Computed values

a 4-atom Mo cluster on α-cristobalite SiO2(101) with 4.9 Si-H per nm², lowest form found, unreacted with the surface
functional: DFT (PBEsol)
remark: the same calculation in r2SCAN+rVV10 missed its lab check; rests on an intact structure that is metastable against reacting with the surface; a cluster reacted with the surface in this method; the flat form may be barely stable, or a saddle; the heaped form may be barely stable, or a saddle; the flat form isn't level
−E_form per atom of the adsorbed cluster, relative to isolated adatoms (positive = stable): 3.39 eV
energy per atom relative to the bulk metal: 3.61 eV
Eb = (E_slab + n E_atom − E_cluster/slab)/n: 3.51 eV
energy required to break up into separate 2- and 2-atom clusters on the surface: 4.10 eV

B-substituted Ge (Fd-3m, dopant site fraction 3.12%, dopant density 1.4×10²¹ cm⁻³), neutral dopants in a periodic supercell, undoped r2SCAN lattice parameters, without SOC, CBM taken at L
functional: TASK on r²SCAN geometries
remark: not checked against measurements
dopant scattering strength for holes 0.40 eV from the band edge at scattering vector 0.78 Å⁻¹, as rms matrix element times cell volume: 17 eV Å³

Al interstitial in a-HfSiO₄, q = +3, midgap Fermi level, mean over the most stable site in each supercell
functional: r2SCAN meta-GGA
remark: not checked against measurements; a learned potential made the glass
solution energy with bulk aluminum as the reference state: -2.47 eV
solution energy (atomic Al reference): -6.06 eV

gaseous BiOCl⁻, doublet, anion of: chlorooxobismuth
functional: ωB97X-D3(BJ)
harmonic vibrational frequency of mode 1 of 3 (ascending order): 145 cm^-1
harmonic vibrational frequency of mode 2 of 3 (ascending order): 249 cm^-1
harmonic vibrational frequency of mode 3 of 3 (ascending order): 744 cm^-1

amorphous Al2O3 with 7.2 OH per nm², reaction C8H17S* → C8H16 + SH* at a full inhibitor layer of 1-octanethiol (bound by OctSH + OH* → C8H17S* + H2O; 4.5 per nm²), 1.11 nm² cell
functional: ωB97M-V//r²SCAN+rVV10
remark: r2SCAN+rVV10 missed its lab check on layers' densities and losses; one patch of a glass that a learned potential made; the slab has a lower form
activation barrier: 2.31 eV
ΔE_rxn (adsorbed products): 0.96 eV
energy of reaction to the separated products: 1.71 eV
desorption energy of the gaseous by-product: 0.75 eV

reaction SiH2Cl2* → SiH2Cl* + Cl* on Co/Si-terminated CoSi(100) precovered with 8.5 Cl per nm², slab area 1.17 × 10⁻¹⁴ cm² per cell
functional: RPBE//rev-vdW-DF2
remark: the surface itself rearranges; it may split as it lands; the layer rearranges into a higher form than its reference, and a lower one may exist; the reactant is unbound in this method, so this means little
forward activation barrier from the adsorbed reactant: 4.25 eV

CaF2-type CoSi₂, Cd_Co center
functional: RPBE
remark: not checked against measurements
elastic dipole P, with Pij = P δij (positive for expansion of the host): 18.5 eV

Mo₃Al (Pm-3n), suspended 0.79 nm diameter [100]-oriented nanowire, 16 atoms/cell, cell formula Al₄Mo₁₂
functional: r2SCAN meta-GGA
remark: magnetic here, unlike the bulk, perhaps spuriously; another spin state competes
largest atomic moment, m_max: 0.46 μB
minimum atomic magnetic moment m_min (negative when opposite to the largest moment): -0.06 μB
Σμ_i over all atoms in the 16-atom cell: 2.46 μB

the gas-phase reaction SiMe3(OtBu) → SiMe3 + OtBu
functional: a collision-limit estimate on PBE0-D3(BJ)
remark: not checked against measurements
upper bound on log10(k∞/s⁻¹) at 200 °C: -31.4
upper bound on log10(k∞/s⁻¹) at 300 °C: -22.5
upper bound on log10(k∞/s⁻¹) at 400 °C: -16.2

C dangling bond (backed by three Si) with added H near the interface of nitrided SiO2 on the polar faces of 4H-SiC, 1.0 Å into the 4H-SiC from interface 2, the C face, (000-1), of 4H-SiC against nitrided SiO2
functional: HISS
remark: one site in one model; shallow levels aren't counted; a lower structure may be missing
thermodynamically stable charge state over the entire 4H-SiC band gap: 0.00 e

Ru/Ir(111) (single Ru adatom, 0.25 ML S)
functional: RPBE
remark: the same calculation in r2SCAN+rVV10 missed its lab check on metal adatoms; functionals disagree on its spin; the added element's arrangement is assumed
energy change on adsorbing an isolated atom on the surface (negative if bound): -4.084 eV

pristine Ru(0001), reaction HfCl4 → HfCl3* + Cl* at a full inhibitor layer of isopropanol (bound by iPrOH → C3H7O* + ½ H2; 3.8 per nm²), 1.57 nm² of surface per supercell
functional: rev-vdW-DF2//r²SCAN+rVV10
remark: not checked against measurements; the inhibitors move aside, over an unknown barrier
ΔE_rxn (separated reactants → adsorbed products): -1.45 eV

gas-phase reaction SbH3 + NH3 → SbH2(NH2) + H2
functional: transition-state theory on r²SCAN-D4//PBE0-D3(BJ)
remark: not checked against measurements; the barrier from the reactants' complex may be much higher
lg(k′/s⁻¹) at 200 °C and 100 Pa coreactant partial pressure, pseudo-first-order: -15.2
lg(k′/s⁻¹) at 300 °C and 100 Pa coreactant partial pressure, pseudo-first-order: -11.9
lg(k′/s⁻¹) at 400 °C and 100 Pa coreactant partial pressure, pseudo-first-order: -9.6

4H-SiC (P63mc), interstitial F next to interstitial F, 4H polytype, charge 0, C1 symmetry, local vibrational mode: the highest of 2, mainly a stretch of Si-F, in a phonon gap
functional: RPBE at r²SCAN's lattice
remark: its lab check passed, but had no case like this
ν_harm: 677 cm^-1

isolated slab with 6 metal-atom layers built from bulk P21/c Hf₀.₅Zr₀.₅O₂ in the (100) orientation, Hf and Zr on alternating planes, each surface covered with 4 H₂O per 27 Å² cell
functional: PBEsol on r²SCAN+rVV10 geometries
remark: the same calculation in r2SCAN+rVV10 missed its lab check
γ_surf (mean of both faces, relative to the crystal and free H2O at 0 K): -1.0 J m-2
adsorption energy per H₂O relative to the bare film (negative if favorable): -1.155 eV

GaN, P_N-As_N pair, q = +2, point group C1
functional: PBEsol at r²SCAN's lattice
mean P–Ga distance (defect P to 3 Ga neighbours): 2.254 Å